vdW-DF3-opt1 gives orthorhombic Ge₄Ir(001) (Ccce) (t_film = 11.4 Å) an E_vac − E_F of 4.60 eV.

DFT (PBEsol) gives monoclinic In₃Rh₇(110) (C2/m) (t_film = 7.7 Å) an E_vac − E_F of 4.76 eV.

GAM predicts that orthorhombic In₂MoO₈Te(100) (Cmmm) (t_film = 10.1 Å) (remark: doubtful) has an E_vac − E_F of 6.55 eV.

r2SCAN meta-GGA predicts that orthorhombic BaPdSr₂(001) (Cmcm) (t_film = 10.4 Å) has an E_vac − E_F of 2.48 eV.

r2SCAN meta-GGA predicts that beta-tungsten diphosphide(100) (t_film = 6.3 Å) has an E_vac − E_F of 5.03 eV.

DFT (PBEsol) gives a neutral Ga vacancy (next to 1 Ga, 2 S and 1 Se) in a sheet of Ga2SeS (32-atom cell) (remark: doubtful) an E_vac − E_F of 5.63 eV.

optB86b-vdW predicts that monoclinic As₄MoV(010) (Cm) (t_film = 9.8 Å) has an E_vac − E_F of 4.75 eV.

r2SCAN meta-GGA predicts that orthorhombic AlPt₅(010) (Cmmm) (t_film = 11.7 Å) has an E_vac − E_F of 5.44 eV.

DFT (PBEsol) gives the (10-10) surface of Sc2CoAl3 (P63/mmc) (9.1 Å film) an E_vac − E_F of 3.57 eV.

r2SCAN meta-GGA gives the (110) surface of HfTiPdCu (P4mm) (6.8 Å film) an E_vac − E_F of 4.31 eV.

DFT (PBEsol) gives the (100) surface of MgCuZn2Se4 (I-42m) (14.0 Å film) an E_vac − E_F of 5.22 eV.

HSE03 gives the (100) surface of ZrS (P4/nmm) (5.4 Å film) (remark: doubtful: the cell's symmetry or starting geometry may have kept it from a lower structure) an E_vac − E_F of 3.51 eV.

DFT (PBEsol) predicts that the (110) surface of Zr4Ag (I4/m) (5.0 Å film) has an E_vac − E_F of 3.40 eV.

SG4 predicts that the (110) surface of NiAu2Zn (P4mm) (8.1 Å film) has an E_vac − E_F of 4.78 eV.

HSE06 hybrid DFT gives tetragonal MgSbZr(100) (P4/nmm) (t_film = 10.8 Å) an E_vac − E_F of 3.97 eV.

HSEsol gives the (110) surface of YAl (Pm-3m) (7.6 Å film) an E_vac − E_F of 3.78 eV.

r2SCAN meta-GGA predicts that trigonal AuPdSb₂(10-10) (P-3m1) (t_film = 11.1 Å) has an E_vac − E_F of 4.64 eV.

r2SCAN meta-GGA gives the (100) facet of monoclinic RuO₂ (ruthenia) (C2/m) (t_film = 20.7 Å) an E_vac − E_F of 5.79 eV. In experiments on RuO2 (tetragonal, P42/mnm), the work function is 5.2 eV.

DFT-LDA gives a (10-10)-oriented film of Ca₂In₆Mg (slab thickness of about 11 Å, surface indexed in the ordered cell) an E_vac − E_F of 3.73 eV.

HSE06 hybrid DFT gives tetragonal Mo₂Ta₃(110) (I4/mmm) (t_film = 6.8 Å) an E_vac − E_F of 4.77 eV.

r2SCAN+SOC gives the (100) surface of SrMgPt2Zn (I-4m2) (4.2 Å film) an E_vac − E_F of 3.25 eV.

r2SCAN+SOC gives tetragonal Au₃BiMg₂(101) (P4/mmm) (t_film = 9.5 Å) an E_vac − E_F of 3.92 eV.

HSE06 hybrid DFT predicts that orthorhombic Al₃Pt(100) (Pnma) (t_film = 3.4 Å) has an E_vac − E_F of 4.64 eV.

HSE06 hybrid DFT gives tetragonal Ni₂ScTi(110) (P4/mmm) (t_film = 6.4 Å) an E_vac − E_F of 3.68 eV.

DFT (PBEsol) gives the (110) surface of TaPt8 (I4/mmm) (5.9 Å film) an E_vac − E_F of 5.55 eV.

rev-vdW-DF2 gives the (110) surface of ZnAl (P4/mmm) (9.9 Å film) an E_vac − E_F of 4.48 eV.

HSEsol gives orthorhombic BCoNi(010) (Fdd2) (t_film = 6.9 Å) an E_vac − E_F of 5.24 eV.

DFT (PBEsol) gives cubic AgF₆NiRb₂(110) (Fm-3m) (t_film = 11.9 Å) an E_vac − E_F of 5.55 eV.

DFT (PBEsol) gives rhombohedral Co₂CuSc₄(0001) (R-3m) (t_film = 14.1 Å) an E_vac − E_F of 2.82 eV.

r2SCAN+SOC predicts that tetragonal Hf₄Rh₃Ru(100) (I4/mmm) (t_film = 11.3 Å) has an E_vac − E_F of 4.24 eV.

HSE06 hybrid DFT predicts that a (100)-oriented film of CaCu₄Mg₂ (~8 Å thick, indexed on the ordered crystal's axes, outermost Cu replaced by Ag) has an E_vac − E_F of 4.04 eV.

DFT (PBEsol) gives the (100) surface of PdCuGa (I4mm) (6.2 Å film) an E_vac − E_F of 4.49 eV.